Calculated properties

Crystal  Symmetry  observed  Functional  Result
cubic perovskite LiSrH3  -  density 2.877 g/cm³ (perovskite, X-ray powder diffraction)  r²SCAN  crystallographic density D_x 2.96 g/cm3; energy above the convex hull of competing phases -23 meV atom⁻¹; atomization energy per atom 2.68 eV per atom
AuCu3-type ThSn3  -  density 9.3 g/cm³ (L12, 298 K, X-ray powder diffraction)  r2SCAN+rVV10  crystallographic density D_x 9.28 g/cm3; energy above the convex hull of competing phases -7 meV atom⁻¹; atomization energy per atom 4.66 eV per atom; D(E_F) 0.68 per eV per atom
Cu2 O1  No. 224  density 6 g/cm³ (cubic), cohesive energy 3.7721 eV per atom (0 K)  r2SCAN+rVV10  crystallographic density D_x 6.27 g/cm3; atomization energy per atom 4.18 eV per atom
Ni1 Si4  No. 166  -  r²SCAN  crystallographic density D_x 3.41 g/cm3; energy above the convex hull of competing phases 50 meV atom⁻¹; atomization energy per atom 4.83 eV per atom; D(E_F) 0.20 per eV per atom
O3 Si2 Te1  No. 46  -  r²SCAN  crystallographic density D_x 3.06 g/cm3; energy above the convex hull of competing phases 102 meV atom⁻¹; atomization energy per atom 5.54 eV per atom
Ge1 Na2 O3  No. 36  density 3.31 g/cm³ (orthorhombic)  r²SCAN  crystallographic density D_x 3.35 g/cm3; energy above the convex hull of competing phases -60 meV atom⁻¹; atomization energy per atom 4.37 eV per atom
Ir2 W1  No. 71  -  r²SCAN  crystallographic density D_x 21.45 g/cm3; atomization energy per atom 7.63 eV per atom; D(E_F) 0.692 per eV per atom
In2 Mg2 N4 Sr1  No. 8  -  r²SCAN  crystallographic density D_x 5.20 g/cm3; energy above the convex hull of competing phases 29 meV atom⁻¹; atomization energy per atom 3.81 eV per atom
MoBeB4  P6/mmm  -  PBE  crystallographic density D_x 5.09 g/cm3; energy above the convex hull of competing phases 127 meV atom⁻¹; atomization energy per atom 5.94 eV per atom; D(E_F) 0.14 per eV per atom
Ca1 F3 Na1  No. 161  -  r2SCAN+rVV10  crystallographic density D_x 2.79 g/cm3; energy above the convex hull of competing phases 66 meV atom⁻¹; atomization energy per atom 4.90 eV per atom
Br2 I1 Si6  No. 12  -  r2SCAN+D4  crystallographic density D_x 3.29 g/cm3; energy above the convex hull of competing phases 55 meV atom⁻¹
H3 O1 Rb3  No. 10  -  r2SCAN+rVV10  crystallographic density D_x 3.07 g/cm3; energy above the convex hull of competing phases 18 meV atom⁻¹; atomization energy per atom 2.53 eV per atom
Ga1 H1 Ra2 Si3  No. 156  -  r²SCAN  crystallographic density D_x 5.89 g/cm3; atomization energy per atom 3.50 eV per atom; D(E_F) 0.183 per eV per atom
Hg2 Mo1 O8 Te2  No. 2  -  r²SCAN  crystallographic density D_x 5.96 g/cm3; energy above the convex hull of competing phases 33 meV atom⁻¹; atomization energy per atom 3.80 eV per atom
Cd1 Cu2 F8 Ge1  No. 65  -  r2SCAN+D4  crystallographic density D_x 4.95 g/cm3; energy above the convex hull of competing phases 187 meV atom⁻¹
Ag1 Li1 S4 Y2  No. 10  -  r²SCAN  crystallographic density D_x 4.15 g/cm3; energy above the convex hull of competing phases 20 meV atom⁻¹; atomization energy per atom 4.88 eV per atom